[r²SCAN] Li2TaNbRu2Ge2 (P-4m2): electron density-of-states effective mass = 0.39 m₀, Nc at 300 K = 6.1e+18 cm^-3, ΔE to next CB = 0.12 eV, hole eff. mass = 0.64 m₀, hole DOS mass mdh = 1.4 m₀, effective valence band density of states (300 K) = 4.4e+19 cm^-3
[r²SCAN] BaLu2F8 (C2/m): electron density-of-states effective mass = 0.66 m₀, Nc at 300 K = 1.3e+19 cm^-3, ΔE to next CB = 0.77 eV, hole eff. mass = 5.7 m₀, hole DOS mass mdh = 5.6 m₀, effective valence band density of states (300 K) = 3.3e+20 cm^-3
[r²SCAN] chalcopyrite silver aluminum diselenide (I-42d): electron density-of-states effective mass = 0.17 m₀, Nc at 300 K = 1.7e+18 cm^-3, ΔE to next CB = 1.04 eV, hole eff. mass = 1.3 m₀, hole DOS mass mdh = 1.7 m₀, effective valence band density of states (300 K) = 5.5e+19 cm^-3
[r2SCAN+rVV10] Rb3Y3HfSe8 (R-3m): electron density-of-states effective mass = 0.65 m₀, Nc at 300 K = 1.3e+19 cm^-3, ΔE to next CB = 0.21 eV, hole eff. mass = 0.72 m₀, hole DOS mass mdh = 1.7 m₀, effective valence band density of states (300 K) = 5.5e+19 cm^-3
[r²SCAN] CsMg(NH)(NH2) (Pnma): electron density-of-states effective mass = 0.38 m₀, Nc at 300 K = 6e+18 cm^-3, ΔE to next CB = 0.93 eV, hole eff. mass = 2.1 m₀, hole DOS mass mdh = 6.3 m₀, effective valence band density of states (300 K) = 4e+20 cm^-3
[r2SCAN+rVV10] Fr2Ga2SeS3 (P1): electron density-of-states effective mass = 0.48 m₀, Nc at 300 K = 8.3e+18 cm^-3, ΔE to next CB = 0.34 eV, hole eff. mass = 2.8 m₀, hole DOS mass mdh = 3.9 m₀, effective valence band density of states (300 K) = 1.9e+20 cm^-3
[r²SCAN] KLi2PS4 (I-42m): electron density-of-states effective mass = 0.63 m₀, Nc at 300 K = 1.2e+19 cm^-3, ΔE to next CB = 1.62 eV, hole eff. mass = 2.1 m₀, hole DOS mass mdh = 4.0 m₀, effective valence band density of states (300 K) = 2e+20 cm^-3
[r2SCAN+U] TlV(SO4)2 (P-3): electron density-of-states effective mass = 5.2 m₀, Nc at 300 K = 3e+20 cm^-3, energy distance to the next-lowest conduction band with the same spin orientation = 2.00 eV, opposite-spin CB edge relative to the overall CB minimum = 1.30 eV, hole eff. mass = 5.8 m₀, hole DOS mass mdh = 8.0 m₀
[r2SCAN+rVV10] KAgB2Br8 (R-3): electron density-of-states effective mass = 0.49 m₀, Nc at 300 K = 8.7e+18 cm^-3, ΔE to next CB = 1.01 eV, hole eff. mass = 2.7 m₀, hole DOS mass mdh = 6.5 m₀, effective valence band density of states (300 K) = 4.2e+20 cm^-3
[r²SCAN] Zn2VO4(OH) (Pnma): electron density-of-states effective mass = 6.2 m₀, Nc at 300 K = 3.9e+20 cm^-3, ΔE to next CB = 0.00 eV, hole eff. mass = 2.5 m₀, hole DOS mass mdh = 3.1 m₀, effective valence band density of states (300 K) = 1.4e+20 cm^-3
[r2SCAN+rVV10] KGdTeSe (R3m): electron density-of-states effective mass = 1.2 m₀, Nc at 300 K = 3.2e+19 cm^-3, energy distance to the next-lowest conduction band with the same spin orientation = 0.21 eV, hole eff. mass = 0.71 m₀, hole DOS mass mdh = 1.3 m₀, effective valence band density of states (300 K) = 3.8e+19 cm^-3
[r²SCAN] CsRh3S5 (C2/m): electron density-of-states effective mass = 2.8 m₀, Nc at 300 K = 1.2e+20 cm^-3, ΔE to next CB = 0.11 eV, hole eff. mass = 2.1 m₀, hole DOS mass mdh = 3.9 m₀, effective valence band density of states (300 K) = 1.9e+20 cm^-3